Within harmonic transition-state theory on r2SCAN+rVV10//rev-vdW-DF2, bond scission in SiFI3* yielding SiI3* + F* on hexagonal MoSi2(10-11) terminated by Si atoms (remark: the same calculation in rev-vdW-DF2 missed its lab check on barriers) is found to have a log10 of the forward rate constant in s⁻¹ (200 °C) of 0.9, a log10 of the forward rate constant in s⁻¹ (300 °C) of 2.9, a log10 of the forward rate constant in s⁻¹ (400 °C) of 4.4 and a log10 of the reaction probability per collision from the gas (300 °C) of -8.8.
the reaction Ti(N(CH3)2)2Cl2* → Ti(N(CH3)2)2Cl* + Cl* on Al-terminated Al3Ti(110) precovered with 8.6 C per nm² (1.4 nm² of surface per periodic cell) was studied in harmonic transition-state theory on rev-vdW-DF2 (remark: this method missed its lab check on clean surfaces' barriers; the surface itself rearranges; the layer rearranges into a lower form than its reference; it may split as it lands; the layer has a lower arrangement that the search missed; the barrier may be too high, as the path starts above the reactants' lowest state; counts from the reactant's rearranged layer; may include a further rebuilding of the surface; the barrier may be too low, as DFT didn't follow the whole path), where its log10 of the forward rate constant in s⁻¹ (200 °C) equals 7.5, its log10 of the forward rate constant in s⁻¹ (300 °C) equals 8.4 and its log10 of the forward rate constant in s⁻¹ (400 °C) equals 9.1.
the reaction Ti(N(CH3)2)2(Cp)* → Ti(N(CH3)2)(Cp)* + N(CH3)2* on Si/Ti-terminated C54-TiSi2(131) (axes a < b < c) was studied in harmonic transition-state theory on optB88-vdW//rev-vdW-DF2 (remark: the same calculation in rev-vdW-DF2 missed its lab check on barriers; no saddle was found on the path), where its log10 of the forward rate constant in s⁻¹ (200 °C) equals 13.0, its log10 of the forward rate constant in s⁻¹ (300 °C) equals 13.1, its log10 of the forward rate constant in s⁻¹ (400 °C) equals 13.1 and its log10 of the backward rate constant in s⁻¹ (300 °C, per site at unit coverages) equals 5.9.
Within harmonic transition-state theory on RPBE//rev-vdW-DF2, the formation of SiH2Cl* and H* from SiH3Cl* on the Ni/Si-terminated NiSi(111) slab with CH2CHCH2 preadsorbed at a surface density of 1.7 nm⁻² (1.16 nm² of surface per periodic cell) (remark: the barrier may be too low, as DFT didn't follow the whole path; the reactant is unbound in this method, so this means little) is found to have a log10 of the forward rate constant in s⁻¹ (200 °C) of 12.9, a log10 of the forward rate constant in s⁻¹ (300 °C) of 12.9 and a log10 of the forward rate constant in s⁻¹ (400 °C) of 13.0.
Within harmonic transition-state theory on r2SCAN+rVV10//rev-vdW-DF2, *SiH3Cl → *SiH2Cl + *H on the Si/Ti-terminated Ti5Si3(0001) facet (remark: the same calculation in rev-vdW-DF2 missed its lab check on barriers; run without spin, with rev-vdW-DF2's change with spin added; the program warned about an electronic state; the saddle has no imaginary mode on a rigid slab; the barrier may be too low, as DFT didn't follow the whole path; it probably has a faster way to split) is found to have a log10 of the forward rate constant in s⁻¹ (200 °C) of 9.3, a log10 of the forward rate constant in s⁻¹ (300 °C) of 9.9, a log10 of the forward rate constant in s⁻¹ (400 °C) of 10.4 and a log10 of the backward rate constant in s⁻¹ (300 °C, per site at unit coverages) of -0.2.
the surface step Rh(acac)3* → Rh(acac)2* + acac* on a slab of Rh(111) carrying 3.8 preadsorbed CO per nm² (1.57 nm² cell, acac: acetylacetonate) was studied in harmonic transition-state theory on optB88-vdW//rev-vdW-DF2 (remark: the same calculation in rev-vdW-DF2 missed its lab check on clean surfaces' barriers; DFT didn't follow the whole path; may be too fast, as any rise to the separated fragments isn't counted), where its log10 of the forward rate constant in s⁻¹ (200 °C) equals 0.9, its log10 of the forward rate constant in s⁻¹ (300 °C) equals 3.1 and its log10 of the forward rate constant in s⁻¹ (400 °C) equals 4.6.
Within harmonic transition-state theory on optB88-vdW//rev-vdW-DF2, the surface reaction CH3CH2OH_ads → CH3CH2O_ads + H_ads on Ir(111) with 2.9 × 10¹⁴ cm⁻² of preadsorbed PF3 (1.03 nm² of surface per periodic cell) (remark: the same calculation in rev-vdW-DF2 missed its lab check on clean surfaces' barriers) is found to have a log10 of the forward rate constant in s⁻¹ (200 °C) of 6.8, a log10 of the forward rate constant in s⁻¹ (300 °C) of 7.8, a log10 of the forward rate constant in s⁻¹ (400 °C) of 8.5 and a log10 of the backward rate constant in s⁻¹ (300 °C, per site at unit coverages) of 8.8.
Within harmonic transition-state theory on optB88-vdW//rev-vdW-DF2, the reaction Cu(CF3C(O)CC(CF3)O)(vtms)* → Cu(vtms)* + CF3C(O)CC(CF3)O* on Al/Cu-terminated η2-CuAl(001) (axes b < c < a) (vtms: vinyltrimethylsilane, SiC5H12) (remark: the same calculation in rev-vdW-DF2 missed its lab check on barriers) is found to have a log10 of the forward rate constant in s⁻¹ (200 °C) of 11.6, a log10 of the forward rate constant in s⁻¹ (300 °C) of 11.8, a log10 of the forward rate constant in s⁻¹ (400 °C) of 11.9 and a log10 of the backward rate constant in s⁻¹ (300 °C, per site at unit coverages) of 5.3.
H abstraction from adsorbed AlH(N(CH3)3) to give adsorbed Al(N(CH3)3) and adsorbed H on the Al-terminated NiAl(100) surface was studied in harmonic transition-state theory on rev-vdW-DF2 (remark: this method missed its lab check on barriers), where its log10 of the forward rate constant in s⁻¹ (200 °C) equals 10.3, its log10 of the forward rate constant in s⁻¹ (300 °C) equals 10.9, its log10 of the forward rate constant in s⁻¹ (400 °C) equals 11.2 and its log10 of the backward rate constant in s⁻¹ (300 °C, per site at unit coverages) equals 7.4.
Within harmonic transition-state theory on optB88-vdW//rev-vdW-DF2, CNH2* → NH2* + C* on aluminum/copper-terminated θ-CuAl2(101) (remark: the same calculation in rev-vdW-DF2 missed its lab check on barriers) is found to have a log10 of the forward rate constant in s⁻¹ (200 °C) of 7.0, a log10 of the forward rate constant in s⁻¹ (300 °C) of 8.2 and a log10 of the forward rate constant in s⁻¹ (400 °C) of 9.1.
Si3H8* + Cl* → SiH3SiH2SiH2* + HCl* on Si-terminated NiSi2(111) with a Cl precoverage of 8.7 per nm² (1.15 nm² of surface per periodic cell) was studied in harmonic transition-state theory on RPBE//rev-vdW-DF2 (remark: the surface itself rearranges; the layer rearranges into a higher form than its reference, and a lower one may exist; the barrier may be too high, as the path starts above the reactants' lowest state; only an estimate, as no saddle converged), where its log10 of the forward rate constant in s⁻¹ (200 °C, per site at unit coverages) equals -22.4, its log10 of the forward rate constant in s⁻¹ (300 °C, per site at unit coverages) equals -16.4, its log10 of the forward rate constant in s⁻¹ (400 °C, per site at unit coverages) equals -12.2 and its log10 of the backward rate constant in s⁻¹ (300 °C, per site at unit coverages) equals -9.4.
*Hf(NH)F → *Hf(NH) + *F on the Hf/N-terminated HfN(100) facet was studied in harmonic transition-state theory on optB88-vdW//rev-vdW-DF2 (remark: the same calculation in rev-vdW-DF2 missed its lab check on barriers), where its log10 of the forward rate constant in s⁻¹ (200 °C) equals -2.0, its log10 of the forward rate constant in s⁻¹ (300 °C) equals 0.7, its log10 of the forward rate constant in s⁻¹ (400 °C) equals 2.5 and its log10 of the backward rate constant in s⁻¹ (300 °C, per site at unit coverages) equals 6.7.
Within harmonic transition-state theory on rev-vdW-DF2, the reaction H2* → 2 H* on Si-terminated tetragonal WSi2(112) precovered with 9.6 N per nm² (1.24 nm² of surface per periodic cell) (remark: this method missed its lab check on clean surfaces' barriers; the surface itself rearranges; the layer rearranges into a lower form than its reference; the layer has a lower arrangement that the search missed; counts from the reactant's rearranged layer; the top may be too high, as its layer is in a higher form than the reactant's; may include a further rebuilding of the surface) is found to have a log10 of the forward rate constant in s⁻¹ (200 °C) of -1.4, a log10 of the forward rate constant in s⁻¹ (300 °C) of 0.7 and a log10 of the forward rate constant in s⁻¹ (400 °C) of 2.1.
Within harmonic transition-state theory on RPBE//rev-vdW-DF2, bond cleavage in SiI2CH3* to yield CH3* and SiI2* on the Si-terminated HfSi(210) slab (bulk cell with b < c < a) (remark: only an estimate, as no saddle converged) is found to have a log10 of the forward rate constant in s⁻¹ (200 °C) of -9.4, a log10 of the forward rate constant in s⁻¹ (300 °C) of -5.4, a log10 of the forward rate constant in s⁻¹ (400 °C) of -2.6 and a log10 of the backward rate constant in s⁻¹ (300 °C, per site at unit coverages) of 2.1.
Within harmonic transition-state theory on RPBE//rev-vdW-DF2, the reaction SiBrI2* → SiBrI* + I* on Si-terminated Mo5Si3(110) (remark: the saddle is mainly another motion than the bond's breaking; further bonds break past the saddle) is found to have a log10 of the forward rate constant in s⁻¹ (200 °C) of 11.4, a log10 of the forward rate constant in s⁻¹ (300 °C) of 11.7, a log10 of the forward rate constant in s⁻¹ (400 °C) of 11.8 and a log10 of the backward rate constant in s⁻¹ (300 °C, per site at unit coverages) of -0.1.
Within harmonic transition-state theory on r2SCAN+rVV10//rev-vdW-DF2, the bimolecular surface step Co(tmeda)Cl2* + B* → Co(tmeda)Cl* + BCl* on Co(0001) (tmeda: tetramethylethylenediamine) (remark: the same calculation in rev-vdW-DF2 missed its lab check on barriers; a bond is so stretched that an adsorbate may be little more than its pieces; its magnetic state may differ from rev-vdW-DF2's; the path may not begin at the reactant's pose; only an estimate, as no saddle converged; further bonds break past the saddle) is found to have a log10 of the forward rate constant in s⁻¹ (200 °C, per site at unit coverages) of 0.1, a log10 of the forward rate constant in s⁻¹ (300 °C, per site at unit coverages) of 2.4 and a log10 of the forward rate constant in s⁻¹ (400 °C, per site at unit coverages) of 4.0.
Within harmonic transition-state theory on optB88-vdW//rev-vdW-DF2, CHN(C)CHCHN(a) → CHCHN(a) + CHNC(a), CoSi2(110), Co/Si termination (remark: the same calculation in rev-vdW-DF2 missed its lab check on barriers; the surface itself rearranges; the barrier may be far too high, as the path may not begin at the reactant's lowest pose) is found to have a log10 of the forward rate constant in s⁻¹ (200 °C) of 6.0, a log10 of the forward rate constant in s⁻¹ (300 °C) of 7.3 and a log10 of the forward rate constant in s⁻¹ (400 °C) of 8.2.
Within harmonic transition-state theory on r2SCAN+rVV10//rev-vdW-DF2, the reaction CH3CHCHC* → CH2CHCHC* + H* on Pt(111) (remark: the same calculation in rev-vdW-DF2 missed its lab check on barriers; the barrier may be too low, as DFT didn't follow the whole path) is found to have a log10 of the forward rate constant in s⁻¹ (200 °C) of 5.8, a log10 of the forward rate constant in s⁻¹ (300 °C) of 7.1, a log10 of the forward rate constant in s⁻¹ (400 °C) of 8.0 and a log10 of the backward rate constant in s⁻¹ (300 °C, per site at unit coverages) of 4.4.
the reaction HI* → H* + I* on Mo(110) precovered with 6.2 Br per nm² (1.12 nm² cell) was studied in harmonic transition-state theory on r2SCAN+rVV10//rev-vdW-DF2 (remark: the same calculation in rev-vdW-DF2 missed its lab check on clean surfaces' barriers; the saddle is mainly another motion than the bond's breaking), where its log10 of the forward rate constant in s⁻¹ (200 °C) equals 12.0, its log10 of the forward rate constant in s⁻¹ (300 °C) equals 12.2, its log10 of the forward rate constant in s⁻¹ (400 °C) equals 12.4 and its log10 of the backward rate constant in s⁻¹ (300 °C, per site at unit coverages) equals -8.1.
the reaction RuOF4* → RuOF3* + F* on Ru(0001) precovered with 7.9 CO per nm² (1.02 nm² cell) was studied in harmonic transition-state theory on RPBE//rev-vdW-DF2 (remark: may be too fast, as any rise to the separated fragments isn't counted), where its log10 of the forward rate constant in s⁻¹ (200 °C) equals 9.5, its log10 of the forward rate constant in s⁻¹ (300 °C) equals 10.2, its log10 of the forward rate constant in s⁻¹ (400 °C) equals 10.7 and its log10 of the reaction probability per collision from the gas (300 °C, if the layer doesn't block it) equals 0.0.
Within harmonic transition-state theory on optB88-vdW//rev-vdW-DF2, the elementary step Al(CH3CH(CH2)CH3)3Cl* → Al(CH3CH(CH2)CH3)3* + Cl* over the Al–Ru-terminated (110) surface of RuAl (remark: the same calculation in rev-vdW-DF2 missed its lab check on barriers; the barrier may be too low, as DFT didn't follow the whole path) is found to have a log10 of the forward rate constant in s⁻¹ (200 °C) of 7.9, a log10 of the forward rate constant in s⁻¹ (300 °C) of 8.8, a log10 of the forward rate constant in s⁻¹ (400 °C) of 9.4 and a log10 of the backward rate constant in s⁻¹ (300 °C, per site at unit coverages) of 2.8.
Within harmonic transition-state theory on RPBE//rev-vdW-DF2, the elementary step Al(N(CH3)2)3(ads) → Al(N(CH3)2)2(ads) + N(CH3)2(ads) on Br-precovered Al3Sc(111) (mixed Al–Sc termination, 7.9 Br nm⁻²) (2.03 nm² of surface per periodic cell) (remark: the surface itself rearranges; the layer rearranges into a higher form than its reference, and a lower one may exist; only an estimate, as no saddle converged; may be too fast, as any rise to the separated fragments isn't counted; the reactant is unbound in this method, so this means little) is found to have a log10 of the forward rate constant in s⁻¹ (200 °C) of -18.8, a log10 of the forward rate constant in s⁻¹ (300 °C) of -13.6 and a log10 of the forward rate constant in s⁻¹ (400 °C) of -9.9.
Within harmonic transition-state theory on optB88-vdW//rev-vdW-DF2, SiH2Cl2* dissociation into SiH2Cl* and Cl* on Si-terminated NbSi2(10-12) with 6.5 preadsorbed Br atoms per nm² (1.53 nm² of surface per periodic cell) (remark: the same calculation in rev-vdW-DF2 missed its lab check on clean surfaces' barriers; the surface itself rearranges; an adsorbed state may be short-lived; the layer rearranges into a higher form than its reference, and a lower one may exist; only an estimate, as no saddle converged) is found to have a log10 of the forward rate constant in s⁻¹ (200 °C) of -3.7, a log10 of the forward rate constant in s⁻¹ (300 °C) of -1.2 and a log10 of the forward rate constant in s⁻¹ (400 °C) of 0.6.
the reaction SiClF2* → SiClF* + F* on Si-terminated ZrSi2(021) (axes c < a < b) was studied in harmonic transition-state theory on r2SCAN+rVV10//rev-vdW-DF2 (remark: the same calculation in rev-vdW-DF2 missed its lab check on barriers), where its log10 of the forward rate constant in s⁻¹ (200 °C) equals 0.6, its log10 of the forward rate constant in s⁻¹ (300 °C) equals 2.6, its log10 of the forward rate constant in s⁻¹ (400 °C) equals 4.0 and its log10 of the backward rate constant in s⁻¹ (300 °C, per site at unit coverages) equals 1.7.
*AlF3 → *AlF2 + *F on Ni2Al3(10-11) (Al-terminated) was studied in harmonic transition-state theory on r2SCAN+rVV10//rev-vdW-DF2 (remark: the same calculation in rev-vdW-DF2 missed its lab check on barriers), where its log10 of the forward rate constant in s⁻¹ (200 °C) equals 4.3, its log10 of the forward rate constant in s⁻¹ (300 °C) equals 5.9, its log10 of the forward rate constant in s⁻¹ (400 °C) equals 7.0, its log10 of the backward rate constant in s⁻¹ (300 °C, per site at unit coverages) equals 9.3 and its log10 of the reaction probability per collision from the gas (300 °C) equals 0.0.